Simulation summary

Within r2SCAN+rVV10, RbNCl [P21/c] is found to have a hole mass (along c) of 2.2 m_e and a hole mass (along b) of 2.3 m_e.

Within r2SCAN+rVV10, TlAg2RuCl8 [P2/m] is found to have a hole mass (at 2° from [101]) of 0.80 m_e, a hole mass (along b) of 1.4 m_e and a hole mass (at 5° from [10−1]) of 17 m_e.

Within r2SCAN+rVV10, Cs2KP [P63/mmc] is found to have a hole mass (in the ab plane) of 2.5 m_e and a hole mass (along c) of 1.9 m_e.

Cm5Nb2O12 [C2/m] was studied in r²SCAN, where its hole mass (along c) equals 1.9 m_e and its hole mass (along b) equals 5.3 m_e.

BaLa5Cr5TiO18 [P3] was studied in r2SCAN+U, where its hole mass (in the ab plane) equals 6.9 m_e.

C14H16N2O8Zn [P-1] was studied in r2SCAN+rVV10, where its hole mass (at 9° from [01−1]) equals 0.45 m_e, its hole mass (at 25° from b) equals 4.6 m_e and its hole mass (at 3° from the normal to the bc plane) equals 40 m_e.

Within r2SCAN+rVV10, NaBiSe2 [R-3m] is found to have a hole mass (in the ab plane) of 0.82 m_e and a hole mass (along c) of 1.9 m_e.

Within r2SCAN+rVV10, Rb3TlS3 [C2/m] is found to have a hole mass (along [101]) of 1.8 m_e, a hole mass (along b) of 11 m_e and a hole mass (at 9° from [10−1]) of 23 m_e.

Within r²SCAN, BeZnSn2As4 [I-4] is found to have a hole mass (in the ab plane) of 0.30 m_e and a hole mass (along c) of 0.37 m_e.

Within r2SCAN+U+rVV10, C4H8CoO7 [P-1] is found to have a hole mass (at 5° from [110]) of 12 m_e.

LaAsO4 [I41/amd] was studied in r²SCAN, where its hole mass (in the ab plane) equals 2.0 m_e and its hole mass (along c) equals 5.0 m_e.

C20H11F2NO2 [P-1] was studied in r2SCAN+rVV10, where its hole mass (at 13° from [01−1]) equals 4.0 m_e, its hole mass (at 20° from a) equals 20 m_e and its hole mass (at 16° from [1−1−1]) equals 36 m_e.

Within r2SCAN+U, MgFe3O(PO4)3 [P21/m] is found to have a hole mass (along b) of 1.0 m_e and a hole mass (along a) of 5.8 m_e.

CuAlSiSe4 [I-4] was studied in r²SCAN, where its hole mass (in the ab plane) equals 2.0 m_e and its hole mass (along c) equals 1.6 m_e.

Within r²SCAN, NiIrSe6 [P-1] is found to have a hole mass (at 24° from [1−1−1]) of 0.75 m_e, a hole mass (at 20° from the normal to the bc plane) of 3.5 m_e and a hole mass (at 19° from b) of 5.0 m_e.

HgSiPH [P3m1] was studied in r2SCAN+rVV10, where its hole mass (in the ab plane) equals 0.47 m_e and its hole mass (along c) equals 1.3 m_e.

CsSbBr6 [C2/m] was studied in r2SCAN+rVV10, where its hole mass (along c) equals 0.83 m_e, its hole mass (along b) equals 10 m_e and its hole mass (normal to the bc plane) equals 30 m_e.

Ba3Yb2O5Cl2 [I4/mmm] was studied in r²SCAN, where its hole mass (in the ab plane) equals 3.1 m_e.

Tl2Ta2(HP5O16)(PO4)2 [P21/m] was studied in r²SCAN, where its hole mass (along a) equals 4.1 m_e, its hole mass (along b) equals 4.2 m_e and its hole mass (normal to the ab plane) equals 29 m_e.

CsMgAs [P4/nmm] was studied in r2SCAN+rVV10, where its hole mass (in the ab plane) equals 0.60 m_e and its hole mass (along c) equals 5.6 m_e.

CaMo(PO4)2 [C2/m] was studied in r2SCAN+U, where its hole mass (at 3° from the normal to the bc plane) equals 5.2 m_e, its hole mass (along b) equals 5.4 m_e and its hole mass (at 3° from c) equals 15 m_e.

Within r²SCAN, K2Li12Te7 [P-3] is found to have a hole mass (in the ab plane) of 25 m_e and a hole mass (along c) of 0.33 m_e.

SrAgF4 [I4/mcm] was studied in r²SCAN, where its hole mass (in the ab plane) equals 36 m_e.

K2F3 [Imma] was studied in r²SCAN, where its hole mass (along a) equals 2.2 m_e and its hole mass (along b) equals 5.6 m_e.

C11H15N3O4S [P-1] was studied in r2SCAN+rVV10, where its hole mass (at 7° from [110]) equals 3.0 m_e, its hole mass (at 18° from [101]) equals 9.3 m_e and its hole mass (at 20° from [1−1−1]) equals 30 m_e.

CsNa3U4Mo2O20 [P-1] was studied in r²SCAN, where its hole mass (at 14° from a) equals 2.4 m_e and its hole mass (at 14° from the normal to the ac plane) equals 3.5 m_e.

Mg3FeO4 [P-1] was studied in r2SCAN+U, where its hole mass (at 22° from a) equals 14 m_e and its hole mass (at 18° from [1−10]) equals 20 m_e.

KFeZrSe3 [P21/m] was studied in r2SCAN+rVV10, where its hole mass (along b) equals 4.8 m_e and its hole mass (along a) equals 5.4 m_e.

MnGaBr2F [P4/mmm] was studied in r2SCAN+U, where its hole mass (in the ab plane) equals 0.63 m_e and its hole mass (along c) equals 0.53 m_e.

NaTl2NpS4 [P2/m] was studied in r2SCAN+rVV10, where its hole mass (at 7° from the normal to the ab plane) equals 0.35 m_e, its hole mass (along b) equals 1.3 m_e and its hole mass (at 7° from a) equals 3.0 m_e.

Within r²SCAN, K2BaCeO4 [P2/m] is found to have a hole mass (at 13° from a) of 1.3 m_e, a hole mass (at 13° from the normal to the ab plane) of 13 m_e and a hole mass (along b) of 22 m_e.

Within r²SCAN, Gd3O4Cl [Cmcm] is found to have a hole mass (along b) of 2.5 m_e, a hole mass (along a) of 2.6 m_e and a hole mass (along c) of 7.9 m_e.